crystal; symmetry; system; method; binding energy of a single interstitial Be atom [eV]; relaxation volume Ω_rel of an interstitial beryllium atom [Å³]; change in total magnetization of the cell upon insertion of one Be atom [μ_B]
TaGe; P2_13; Be_i; r2SCAN; -0.62; 6.0; 0.00
Mo2Si; I4/mcm; Be_i; r2SCAN; -2.29; 8.4; 0.00